At the r2SCAN on r2SCAN+rVV10 geometries level, a Cl atom (in Cl3Si; bonded to Si, and to Ti of the surface; one of 4 alike) of the adsorbed product of the step Si2Cl6 → SiCl3* + SiCl3* (SiCl3 = trichlorosilyl) on clean TiN(100) surface (coverage 0.86 × 10¹⁴ cm⁻²) (remark: the product may have lower forms) shows a net Bader charge of the chlorine atom in the ground state of -0.75 e, a Bader charge on core-ionised Cl, counting the hole's positive charge of -0.07 e and a Bader electron gain ΔN of the adsorbate in response to core ionization (overestimates the transferred charge) of 0.51.
According to r2SCAN on r2SCAN+rVV10 geometries, a Cl atom (bonded to W) of intact adsorbed WCl5 on pristine molybdenum (110) substrate (coverage 0.89 × 10¹⁴ cm⁻²) (remark: at best metastable, as a reacted form is lower) has a net Bader charge of the chlorine atom in the ground state of -0.58 e.
At the r2SCAN on r2SCAN+rVV10 geometries level, a Cl atom (bonded to Si) of intact adsorbed SiCl2 on hydroxylated monoclinic HfO2(-111), with 2.3 terminal OH and 2.3 bridging OH per nm² (coverage 0.76 per nm²) (remark: at best metastable, as a reacted form is lower) shows a net Bader charge of the chlorine atom in the ground state of -0.77 e, a Bader charge on core-ionised Cl, counting the hole's positive charge of 0.01 e and a Bader electron gain ΔN of the adsorbate in response to core ionization (overestimates the transferred charge) of 0.14.
According to r2SCAN on r2SCAN+rVV10 geometries, a Cl atom (in ClH2Si; bonded to Si) of reacted SiH2Cl2 (split into ClFH2Si (with F from the slab, with no bond to the surface) and Cl (on Al)) on AlN(10-10), with one F on each top Al and one H on each top N (coverage 1.08 per nm²) (remark: other products may be lower) has a net Bader charge of the chlorine atom in the ground state of -0.74 e, a Bader charge on core-ionised Cl, counting the hole's positive charge of 0.04 e and a Bader electron gain ΔN of the adsorbate in response to core ionization (overestimates the transferred charge) of 0.10.
According to r2SCAN on r2SCAN+rVV10 geometries, a Cl atom (in ClTi; bonded to Ti, and to W of the surface) of the adsorbed product of the step TiCl2* → TiCl* + Cl* (earlier: TiCl4 dissociates at its bond to Cl, then the fragment gives Cl to the face) on pristine tungsten (110) substrate (coverage 0.88 × 10¹⁴ cm⁻²) (remark: the product may have lower forms) has a net Bader charge of the chlorine atom in the ground state of -0.66 e, a Bader charge on core-ionised Cl, counting the hole's positive charge of -0.08 e and a Bader electron gain ΔN of the adsorbate in response to core ionization (overestimates the transferred charge) of 0.69.
According to r2SCAN on r2SCAN+rVV10 geometries, a Cl atom (bonded to Si) of intact adsorbed SiCl2 on pristine iridium (111) substrate (coverage 0.98 × 10¹⁴ cm⁻²) (remark: at best metastable, as a reacted form is lower) has a net Bader charge of the chlorine atom in the ground state of -0.73 e, a Bader charge on core-ionised Cl, counting the hole's positive charge of -0.05 e and a Bader electron gain ΔN of the adsorbate in response to core ionization (overestimates the transferred charge) of 0.82.
According to r2SCAN on r2SCAN+rVV10 geometries, a Cl atom (in CH3AlCl; bonded to Al; accepting an H bond from O) of the adsorbed product of the step O-H* + AlMe2Cl → O-AlMeCl* + CH4 on amorphous Ta<sub>2</sub>O<sub>5</sub> bearing 4.7 OH groups per square nanometer (coverage 0.79 × 10¹⁴ cm⁻²) (remark: one small patch, and a learned potential made the glass; the surface is metastable, as it has a lower form; the product may have lower forms) has a net Bader charge of the chlorine atom in the ground state of -0.82 e, a Bader charge on core-ionised Cl, counting the hole's positive charge of 0.01 e and a Bader electron gain ΔN of the adsorbate in response to core ionization (overestimates the transferred charge) of 0.12.
According to r2SCAN on r2SCAN+rVV10 geometries, a Cl atom (bonded to Si of the surface; one of 2 alike) of reacted Cl2 (split into 2 × Cl (on Si)) on bare (0001)-oriented β-Si<sub>3</sub>N<sub>4</sub> surface (coverage 0.67 × 10¹⁴ cm⁻²) (remark: the surface is metastable, as it has a lower form; other products may be lower) has a net Bader charge of the chlorine atom in the ground state of -0.73 e, a Bader charge on core-ionised Cl, counting the hole's positive charge of 0.03 e, a Bader electron gain ΔN of the adsorbate in response to core ionization (overestimates the transferred charge) of 0.25 and an initial-state Cl 2p3/2 CLS range over like atoms (max − min) of 0.11 eV.